Computed values

Cd1 Cl1 H1 O1 [P6₃mc, no. 186], neutral Cd vacancy defect (Vac_Cd), 32-atom cell / PBEsol / calculated max. energy gap near EF: 2.624 eV / calculated highest occupied to lowest unoccupied eigenvalue gap: 0.000 eV
Mo5 Nb2 Ti1 [Cm, no. 8], Ta at the Mo position (Ta_Mo) (next to 8 Mo, 5 Nb and 1 Ti), under -2.4% of biaxial strain in the (001) plane (on the ordered crystal's own axes), 20% Ta / PBE / average DOS within approximately ±0.4 eV of the Fermi level: 0.797 states/eV per atom
MgZnSSe [P3m1], (11-20) surface, 6.1 Å film / HSE06@PBE / electron affinity χ: 3.11 eV
Cl1 Cs2 P1 Ti1 [P6̄m2, no. 187] / SevenNet-0 (machine-learned potential) (remark: without LO-TO splitting) / maximum zone-center phonon frequency (no LO-TO splitting): 254 cm^-1